copper gallium selenide CuGa5Se8 (P-42m) / r2SCAN / formation energy of the most stable exchange antisite pair 0.03 eV